DFT results

At the HSE level, PtNiZnO4 [Imma] shows a largest sphere-integrated Ni moment magnitude of 1.70 μ_B.

According to r²SCAN, IrLa2Ge3 [P6/mmm] has a PDOS(E_F) of lanthanum 5d orbitals per eV per atom of La of 0.54, a PDOS(E_F) of lanthanum 4f orbitals per eV per atom of La of 0.082, a PDOS(E_F) of iridium 5d orbitals per eV per atom of Ir of 0.46, a PDOS(E_F) of germanium 4s orbitals per eV per atom of Ge of 0.008 and a PDOS(E_F) of germanium 4p orbitals per eV per atom of Ge of 0.26.

At the r2SCAN+rVV10 level, Re2Te3S [P-1] shows a ⟨q_Bader⟩(Re) of 0.49 e, a ⟨q_Bader⟩(Te) of -0.11 e and a ⟨q_Bader⟩(S) of -0.64 e.

At the r²SCAN level, Pd15Fe4V [P4/mmm] shows a PDOS(E_F) of vanadium 3d orbitals per eV per atom of V of 1.65, a PDOS(E_F) of iron 3d orbitals per eV per atom of Fe of 0.32 and a PDOS(E_F) of palladium 4d orbitals per eV per atom of Pd of 0.41.

According to r²SCAN, NaBiWO4(SeO4) [I-4] has an elastic stiffness constant C16 of 14.1 GPa.

According to r2SCAN+rVV10, InSe3 [P1] has a bulk modulus of 20 GPa.

According to r2SCAN+U, YVF7 [P21/c] has an energy above hull (E_hull) of 0.0 meV/atom and a calculated density of 3.70 g/cm³.

At the r²SCAN level, Pd2Y2Si3 [Cmcm] shows a ratio of absorption cross-section to particle volume for a small sphere suspended in water at wavelengths of 400 to 700 nm of 14 μm²/μm³ and a ratio of absorption cross-section to particle volume for a small sphere suspended in water at wavelengths of 700 to 1350 nm of 5.4 μm²/μm³.

At the r²SCAN level, Ag4SrSb2 [R-3m] shows an average atomic basin volume of strontium from Bader analysis of 20.3 Å3, an average atomic basin volume of silver from Bader analysis of 20.0 Å3 and an average atomic basin volume of antimony from Bader analysis of 32.2 Å3.

According to r2SCAN+rVV10, VS2O8Cl [C2/m] has a J_s of 0.14 T.

At the r2SCAN+U shifted to the HSE06 gap level, Fr2NaCoF6 [C2/m] shows a n_∞ of 1.58, an ε_inf of 2.49, an index of refraction at 589 nm of 1.60, a long-wavelength birefringence of 0.008, a birefringence (λ = 589 nm) of 0.009 and a V-number of 46.

According to r²SCAN, GaNiNb [P63/mmc] has a DOS at the Fermi level of 0.81 per eV per atom.

At the r²SCAN level, AuCrS2 [R-3m] shows an elastic stiffness constant C11 of 113 GPa, an elastic stiffness constant C12 of 39.2 GPa, an elastic stiffness constant C13 of 66.7 GPa, an elastic stiffness constant C33 of 319 GPa, an elastic stiffness constant C44 of 16.3 GPa and an elastic stiffness constant C14 of 1.1 GPa.

At the r2SCAN+rVV10 level, Bi2ZnMg2 [Ibam] shows a ⟨q_Bader⟩(Mg) of 1.52 e, a ⟨q_Bader⟩(Zn) of -0.13 e and a ⟨q_Bader⟩(Bi) of -1.45 e.

According to r²SCAN, In2Pt2PdZr3Mg [Amm2] has a real part of the dielectric function at 633 nm of -0.99 and an imaginary dielectric function ε_2(633 nm) of 28.

According to r²SCAN, Rh2MoMg [P4/mmm] has a modulus of rigidity (G) of 97.3 GPa, an elastic modulus (E) of 247 GPa, a Poisson's ratio ν of 0.27, a calculated density of 9.22 g/cm³, a bulk modulus −V(∂P/∂V) of 175 GPa and a universal anisotropic index of 0.57.